Calculated properties

amorphous InGaZnO₄ generated with a cooling rate of 270 K/ps, O atom (neighbours Ga at 1.84 Å (which has 4 O), Ga at 1.91 Å (4 O), Ga at 1.96 Å (4 O)), undefected host, quenched structure no. 3 by HSE06 ΔSCF on r2SCAN geometries (remark: not checked against measurements; a learned potential made the glass) => core-electron binding energy shift ΔCEBE of O 1s from the O mean in the defect-free film 1.21 eV
non-crystalline SiO₂ with 4.1 surface OH per nm², reaction O-H* + O-HfI3* → (O)2HfI2* + HI (later ligand exchange; following O-H* + HfI4 → O-HfI3* + HI; the grafted Hf is bonded to one O and one OH of the surface), 1.45 nm² surface cell by RPBE//r2SCAN+rVV10 (remark: r2SCAN+rVV10 missed its lab check on barriers; one patch of a glass that a learned potential made) => activation energy barrier (Ea) 0.88 eV, reverse barrier height with respect to the products in their adsorbed state 0.41 eV, ΔE‡_overall, largest rise from any state to a subsequent one, desorption step included 0.88 eV